Formula, Symmetry, Theory, Result
triclinic C14H23NOSi, P-1, r2SCAN+rVV10, "density-of-states mass of conduction electrons 1.1 m_0; conduction band effective density of states Nc at 300 K 2.8e+19 cm⁻³; gap to the next-higher conduction band 0.23 eV; hole eff. mass 2.9 m_0; m*_DOS,h 3.4 m_0; effective density of states in the valence band at 300 K 1.6e+20 cm⁻³"
tetragonal Cs2KTbF6, I4/m, r2SCAN, "density-of-states mass of conduction electrons 0.48 m_0; conduction band effective density of states Nc at 300 K 8.4e+18 cm⁻³; gap to the next-higher conduction band 1.06 eV; hole eff. mass 20 m_0; m*_DOS,h 23 m_0; effective density of states in the valence band at 300 K 2.8e+21 cm⁻³"
monoclinic K2AcUS4, P2/m, r2SCAN+rVV10, "density-of-states mass of conduction electrons 0.38 m_0; conduction band effective density of states Nc at 300 K 5.8e+18 cm⁻³; splitting between the lowest CB and the next like-spin CB 0.09 eV; energy separation to the opposite-spin conduction band minimum 0.27 eV; hole eff. mass 1.8 m_0; m*_DOS,h 3.3 m_0"
triclinic ZnInGaTeS3, P1, r2SCAN+rVV10, "density-of-states mass of conduction electrons 0.22 m_0; conduction band effective density of states Nc at 300 K 2.6e+18 cm⁻³; gap to the next-higher conduction band 1.15 eV; hole eff. mass 0.87 m_0; m*_DOS,h 2.0 m_0; effective density of states in the valence band at 300 K 7.3e+19 cm⁻³"
KTlIrF6, P-31c, r2SCAN, "density-of-states mass of conduction electrons 20 m_0; conduction band effective density of states Nc at 300 K 2.2e+21 cm⁻³; splitting between the lowest CB and the next like-spin CB 2.41 eV; hole eff. mass 12 m_0; m*_DOS,h 11 m_0; effective density of states in the valence band at 300 K 9e+20 cm⁻³"
BaYbCo4O7, Cc, r2SCAN+U, "density-of-states mass of conduction electrons 18 m_0; conduction band effective density of states Nc at 300 K 2e+21 cm⁻³; splitting between the lowest CB and the next like-spin CB 0.00 eV; energy separation to the opposite-spin conduction band minimum 2.21 eV; hole eff. mass 5.9 m_0; m*_DOS,h 5.7 m_0"
trigonal MgCd5As2Cl6, P-3m1, r2SCAN+rVV10, "density-of-states mass of conduction electrons 0.26 m_0; conduction band effective density of states Nc at 300 K 3.4e+18 cm⁻³; gap to the next-higher conduction band 1.07 eV; hole eff. mass 14 m_0; m*_DOS,h 13 m_0; effective density of states in the valence band at 300 K 1.2e+21 cm⁻³"
monoclinic Na4PbSi2Te6, C2, r2SCAN+rVV10, "density-of-states mass of conduction electrons 0.77 m_0; conduction band effective density of states Nc at 300 K 1.7e+19 cm⁻³; gap to the next-higher conduction band 0.39 eV; hole eff. mass 1.1 m_0; m*_DOS,h 3.0 m_0; effective density of states in the valence band at 300 K 1.3e+20 cm⁻³"